- ordered Mg$_{0.5}$Zn$_{0.5}$O (space group P4/mmm, no. 123), -1% [100] uniaxial strain: PET-OMAD-S (machine-learned potential) cell volume per atom 9.5 Å³/atom
- CaFe2ZrO6 (space group R32): DFT-PBEsol density of states within about 0.2 eV of the Fermi energy 0.503 states/eV per atom, degree of spin polarisation around E$_F$ -66.53 %, maximum local spin moment 2.511 μ_B